[r2SCAN+SOC] tetragonal MgVGe (P4/nmm): formation energy = -0.30 eV per atom
[MACE-MPA-0 (machine-learned potential)] PtNi2Pb (I-4m2): formation energy = 0.08 eV per atom